First-principles data

At the PBE+D3(BJ) level, trigonal ordered Sn₀.₅Si₀.₅C (P3m1) shows a theoretical widest gap near the Fermi level of 1.314 eV and a theoretical gap between filled and empty levels of 1.314 eV.
According to BLYP, a (11-20) slab of rhombohedral ordered Mg₀.₂Zn₀.₈S₀.₂Se₀.₈ (R3m) (6.1 Å thick film) has an ionization potential of 5.48 eV.
According to DFT-PBE, rhombohedral Al₂NP (R-3m) has a formation energy of -0.42 eV per atom.
According to DFT-PBEsol, a V(Zr)× center (next to 6 N) in monoclinic Hf₃Zr₃CN₅ (P2/m) (relative to the pure elements, supercell of 24 atoms) has a formation energy of 3.18 eV.